Task: estimate the DFT (r2SCAN) result for Ta incorporated on the Nb sublattice in ferroelectric lithium niobate (remark: this charge state isn't settled).
Answer: net atomic charge of Ta from Bader analysis, defect charge state +4 2.97 e

Q: What does DFT (r2SCAN) give for a Ta interstitial in ScAl7N8 (scandium aluminum nitride) (No. 8) (ordered alloy)?
A: The net atomic charge of Ta from Bader analysis, defect charge state 0 is 0.47 e and the net atomic charge of Ta from Bader analysis, defect charge state -1 is 0.12 e.